With HSE06, we obtain for Pb₄TeS₃ [Pm3̄m, #221] (remark: doubtful: it includes the strain energy of another functional's geometry) a formation energy referenced to the Fm3̄m phases of PbS and PbTe of 76.39 meV per atom.